{"formula": "Al6N3As2Sb", "sg": "Cm", "xc": "SOGGA", "remark": "doubtful: it includes the strain energy of another functional's geometry", "formation energy from the elements [eV per atom]": -0.5}
{"formula": "HfAl2BaO6", "sg": "P4/mmm", "xc": "SevenNet-0 (machine-learned potential)", "formation energy from the elements [eV per atom]": -2.9}
{"formula": "Pt4SnS10", "sg": "C2/m", "xc": "rev-vdW-DF2", "formation energy from the elements [eV per atom]": -0.5}
{"formula": "chromium sulfide bromide", "sg": "C2/m", "xc": "r2SCAN", "remark": "doubtful: it includes the strain energy of another functional's geometry", "formation energy from the elements [eV per atom]": -1.1}
{"formula": "Sn2InPd3", "sg": "P-6m2", "xc": "LDA", "remark": "doubtful: it includes the strain energy of another functional's geometry", "formation energy from the elements [eV per atom]": -0.5}
{"formula": "ZnRb2Po2", "sg": "Ibam", "xc": "optB88-vdW", "formation energy from the elements [eV per atom]": -0.8}
{"formula": "C10H10O4Se2", "sg": "P-1", "xc": "LDA", "remark": "doubtful: it includes the strain energy of another functional's geometry", "formation energy from the elements [eV per atom]": -0.4}
{"formula": "TlAuPd2", "sg": "P42/mmc", "xc": "PBEsol", "formation energy from the elements [eV per atom]": -0.1}
{"formula": "1T-Sc2CCl2", "xc": "rVV10", "formation energy from the elements [eV per atom]": -1.7}
{"formula": "ordered TlGaSe1.75Te0.25", "sg": "P3m1", "xc": "TM", "remark": "doubtful: it includes the strain energy of another functional's geometry", "formation energy from the elements [eV per atom]": -0.3}
{"formula": "V2TaTiO6", "sg": "R3", "xc": "WC", "remark": "doubtful: it includes the strain energy of another functional's geometry", "formation energy from the elements [eV per atom]": -2.6}
{"formula": "RuNiZr2", "sg": "Pmc21", "xc": "optB88-vdW", "remark": "doubtful: it includes the strain energy of another functional's geometry", "formation energy from the elements [eV per atom]": -0.5}
{"formula": "TaNb2MoCo8", "sg": "P3m1", "xc": "MACE-MPA-0 (machine-learned potential)", "formation energy from the elements [eV per atom]": -0.1}
{"formula": "BiIn2Cu2Co2Sb", "sg": "P1", "case": "ordered, space group P1, 50% unlike pairs", "xc": "PBEsol", "formation energy from the elements [eV per atom]": 0.1}
{"formula": "ordered BaSe0.4S0.4Te0.2", "sg": "Immm", "xc": "HSE06", "formation energy from the elements [eV per atom]": -2.2}
{"formula": "W2ZrS8", "sg": "P-3m1", "xc": "r²SCAN+D3(BJ)", "formation energy from the elements [eV per atom]": -0.7}
{"formula": "HfY4Si3O14", "sg": "R-3m", "xc": "PBEsol", "formation energy from the elements [eV per atom]": -3.3}
{"formula": "SnSc2PtO6", "sg": "R3", "xc": "MACE-MPA-0 (machine-learned potential)", "formation energy from the elements [eV per atom]": -2.2}
{"formula": "carbon dioxide", "sg": "P42/mnm", "case": "initial symmetry P42/mnm", "xc": "LDA", "formation energy from the elements [eV per atom]": -1.4}
{"formula": "ordered GaSb0.5PAs0.5", "sg": "Pmm2", "xc": "PBEsol", "formation energy from the elements [eV per atom]": 0.0}
{"formula": "ordered Mg0.2Hg0.8S", "sg": "P3m1", "case": "ordered, space group P3m1, 10% unlike pairs", "xc": "r2SCAN", "remark": "doubtful: two programs disagree under PBEsol", "formation energy from the elements [eV per atom]": -0.5}
{"formula": "WSTe", "sg": "P2/m", "xc": "PBEsol", "remark": "doubtful: it includes the strain energy of another functional's geometry", "formation energy from the elements [eV per atom]": -0.3}
{"formula": "Ni3Ca2As", "sg": "R-3m", "xc": "WC", "remark": "doubtful: it includes the strain energy of another functional's geometry", "formation energy from the elements [eV per atom]": -0.4}
{"formula": "indium arsenide", "sg": "Cmcm", "observed": "InAs (F-43m): formation enthalpy = -58.6 kJ/mol (298 K)", "xc": "PET-MAD-S 1.6 (machine-learned potential)", "remark": "doubtful", "formation energy from the elements [eV per atom]": -0.1}